Compound & Symmetry & System & Theory & Calculated band gap [eV] \\
\hline
Ag$_{3}$In(100) & I4/mmm & 4.2 Å slab & DFT-HSE06 & 0.00 \\